DFT results

KYb(CO3)2 (#148) by the free ion's multiplets => free f ion's effective moment at 300 K 4.5 μB
SmZn2Ga2 (#139) by the free ion's multiplets => free f ion's effective moment at 300 K 1.6 μB
Eu2TiO4 (I4/mmm) by the free ion's multiplets => free f ion's effective moment at 300 K 7.9 μB
Ba2YbCl6 (#164) by the free ion's multiplets => free f ion's effective moment at 300 K 0.00 μB
Eu2HfO5 (#44) by the free ion's multiplets => free f ion's effective moment at 300 K 3.1 μB
SrEuSe2 (#141) by the free ion's multiplets => free f ion's effective moment at 300 K 7.9 μB
EuSbSiO6 (#149) by the free ion's multiplets => free f ion's effective moment at 300 K 3.1 μB
EuAlSiN3 (P21) by the free ion's multiplets => free f ion's effective moment at 300 K 7.9 μB
EuZnIO6 (#149) by the free ion's multiplets => free f ion's effective moment at 300 K 3.1 μB
NaEuO2 (#166) by the free ion's multiplets => free f ion's effective moment at 300 K 3.1 μB
Sm7Tl6Si2 (#65) by the free ion's multiplets => free f ion's effective moment at 300 K 1.6 μB
UCoC2 (#129) by the free ion's multiplets => free f ion's effective moment at 300 K 3.7 μB